compound & space group & case & theory & remark & result \\
\hline
GaInS$_2$ & - & freestanding sheet, bilayer, parallel stacking, S over In & PBE+D3(BJ) & - & bilayer binding energy 0.291 J/m² \\
GeSb2Te4 & - & sheet, two layers, turned 180°, Te over Te & rev-vdW-DF2 & doubtful: the gap is so narrow that the bands may be crossed or inverted & theoretical band gap 0.02 eV \\
PbI$_2$ & - & freestanding sheet, untwisted bilayer, I over a subsurface I site of the other layer & revPBE+D3 & - & bilayer binding energy 0.199 J/m² \\
BaLaAl2Si2 & P6/mmm & 2 + 2 superlattice & DFT (PBEsol) & - & mean atomic volume 25.1 Å³ per atom \\
Cs2PtC2 & P-3m1 & - & PET-OMAD-S (machine-learned potential) & - & ΔH$_f$ -0.05 eV/atom \\
Al$_2$Y$_2$SiGe & Amm2, #38 & superlattice, 1/1 stacking & PW91 & doubtful: it includes the strain energy of another functional's geometry & ΔH$_f$ -0.66 eV/atom \\
YNiCo & Imma & - & RPBE & - & net magnetization 0.29 Bohr magnetons per atom \\
PtSSe & - & freestanding sheet, bilayer, parallel stacking, S over Se & PBE+D3(BJ) & doubtful & IP 4.98 eV \\
MoTe2 & - & sheet, two layers, turned 180°, Te over a hollow & optB88-vdW & - & EA 4.07 eV \\
Hg$_2$Cd$_2$S$_3$Se & Amm2, #38 & superlattice, 1/1 stacking & PET-OMat-S (machine-learned potential) & - & G$_{VRH}$ 16.21 GPa; aggregate Young's modulus Y (VRH) 43.79 GPa; highest Γ-point phonon frequency of the simulation cell 261.4 cm^-1 \\
AlGaN$_2$ & P3m1, #156 & - & rSCAN & - & theoretical band gap 3.53 eV \\
Al$_2$SeS & - & freestanding sheet, bilayer, parallel stacking, Se over S & PBE+D3(BJ) & doubtful & IP 5.90 eV \\
In4AlGaAs4Sb2 & P3m1 & 1 + 1 superlattice & DFT (PBE) & doubtful: it includes the strain energy of another functional's geometry & ΔH$_f$ -0.21 eV/atom \\
TaTiSi$_4$ & F222, #22 & - & WC & - & density of states N(E) averaged over approximately E$_F$ ± 0.4 eV 0.288 states/eV per atom \\
Ta$_2$Ni & Fm$\bar{3}$m, #225 & - & DFT (PBEsol) & - & a 5.880 angstrom; mass density 13.74 g/cm³; mean nearest-neighbour distance 2.546 angstrom; mean interatomic distance between nickel and its 8 nearest neighbouring atoms 2.546 angstrom \\
Co2GeSi & P21/m & - & SCAN & - & net magnetization 0.25 Bohr magnetons per atom \\